DFT results

## Cu2CdSnS2Se2 (C2), Br substituting for Se, 1 in 8
PBEsol results
substitution energy: 0.28 eV

## Ba2MgH6(111) surface (Fm-3m, #225), 13.8 Å film
HSE06 results
geometric slab thickness excluding atomic radii: 11.39 Å
minimum interatomic distance: 1.912 Å

## BaAg2F8 (I422, #97), zinc incorporated on the silver sublattice, 1 in 6
r2SCAN+rVV10 results
calculated electronic gap between occupied and empty levels: 0.591 eV

## SrLaAuGe (F-43m, #216)
PET-OMat-S (machine-learned potential) results
ΔHf: -0.73 eV/atom

## Rb2PdI2Br4 (I4/mmm), Cl substituting for Br, 1 in 16
PBEsol results
calculated width of the largest electronic gap close to EF: 0.251 eV
calculated electronic gap between occupied and empty levels: 0.251 eV

## BaIrPtGa2 (P4/nmm, #129)
HSE06 results
remark: doubtful: it includes the strain energy of another functional's geometry
ΔHf: -0.75 eV/atom

## SrHfV2O8 (P-1, #2), neutral vanadium-site vacancy, 36-atom cell, from the pure elements
HSE06 results
formation energy E_f: 12.33 eV

## CsSnF2Br (Cm)
PBEsol results
vt (polycrystal): 0.987 km/s
Debye temperature ΘD from the average sound velocity: 106.3 K

## 3R-MoS2, silicon incorporated on the molybdenum sublattice, 1 in 12
r2SCAN+D3(BJ) results
lattice parameter a: 3.190 Å
unit cell dimension c: 18.29 Å
⟨d⟩ from the doped site to its 6 NNs: 2.332 Å
change in average atomic volume: 0.323 %

## Sr2CuP2O8(001) surface (C2/m, #12), 18.8 Å film
HISS results
remark: not the ground state
net magnetization: 0.08 μB per atom

## La6Ag2Zn (P-3m1)
SG4 results
density of states N(E) averaged over approximately EF ± 0.2 eV: 1.240 states/eV per atom

## Co5Ir7 (Cmmm, #65)
r2SCAN results
mean atomic volume: 12.9 Å³ per atom

## LaYO2Te(100) surface (I4mm, #107), 6.0 Å film
r2SCAN results
work function Φ: 3.32 eV

## GaAl2N3, (010)-oriented film, about 14 Å thick ({110} on the underlying cubic axes), with Sc for the outermost Al
HSEsol results
ionization potential (IP): 4.94 eV

## TaMoSe4, antimony incorporated on the selenium sublattice (next to 3 Ta) in a sheet, 1 in 24
SG4 results
remark: doubtful: it includes the strain energy of another functional's geometry
substitution energy: 2.23 eV

## Ti2V4W3(10-11) surface (P-3m1, #164), 10.2 Å film
r2SCAN results
remark: doubtful
work function Φ: 3.67 eV

## La3ZnIn2(10-10) surface (P-3m1, #164), 9.4 Å film
PET-MAD-S 1.6 (machine-learned potential) results
surface energy per unit area: 0.84 J/m2

## RaCa2As2 (P-3m1), (11-20) surface, 4.9 Å film
HSE06 results
avg. NN distance rNN: 2.933 Å
geometric slab thickness excluding atomic radii: 2.362 Å
minimum interatomic distance: 2.846 Å

## InAlGa6Sb8 (Pm, #6), close pair
TPSSh results
remark: doubtful: it includes the strain energy of another functional's geometry
pair interaction energy (negative = attractive): 0.000 eV

## AsO2 (Pnma, #62), two-dimensional structure, 1 layer
TASK results
EA: 4.11 eV

## BaLaGe2 (Cmcm, #63)
MS-B86bl results
remark: doubtful: it includes the strain energy of another functional's geometry
ΔHf: -0.75 eV/atom

## CdSnSCl2 (Cmcm), sheet, 1 layer
LDA results
electron effective mass m*: 0.58 m₀

## In2GaSb3 (Imm2, #44)
PET-OMat-S (machine-learned potential) results
remark: without LO-TO splitting
highest phonon wavenumber at q = 0 (without LO–TO splitting): 191 cm-1

## Ca8Mg2Rh, (001) film, about 13 Å thick (on the ordered crystal's own axes), with Ba for the outermost Ca
PBEsol results
avg. NN distance rNN: 3.091 Å

## CoCrP2(010) surface (Pmc2_1, #26), 11.5 Å film
v2-sregTM results
work function Φ: 4.29 eV

## YTlGeBr6(11-20) surface (P312, #149), 10.8 Å film
LDA results
EA: 3.61 eV

## Pt2Sn3 (P6_3/mmc, #194), tungsten incorporated on the tin sublattice (10-fold site), 5.56% W
r2SCAN results
density of states N(E) averaged over approximately EF ± 0.4 eV: 0.354 states/eV per atom

## Gd2Pd4Si3Ge (Amm2)
HSE06 results
density of states N(E) averaged over approximately EF ± 0.4 eV: 0.375 states/eV per atom
electron spin polarization in an energy window around EF: -6.01 %
largest single-site spin moment (m_max): 7.119 μB
mixing energy relative to GdPd2Si2 and GdPd2Ge2 in the I4/mmm structure: -0.996 meV/atom

## Co5Pt4(110) surface (I4/mmm, #139), 11.1 Å film
PBEsol results
surface energy per unit area: 2.21 J/m2

## Ga2Al3As4Sb (Imm2, #44), neutral aluminum-site vacancy (site 3 of 3), 30-atom cell
r2SCAN+D4 results
remark: doubtful: the moment doesn't fit the electron count, so bands are partly filled on this k-mesh
total magnetization of the cell: 1.874 μB
largest single-site spin moment (m_max): 0.239 μB

## Zr3TiO8 (Fmm2, #42), bismuth incorporated on the zirconium sublattice (4-fold site), 1 in 6
LAK results
total magnetization of the cell: 1 μB
largest single-site spin moment (m_max): 0.144 μB

## NbMo3S4Se4 (Cm, #8), two-dimensional structure, 2 layers
r2SCAN results
work function Φ: 5.76 eV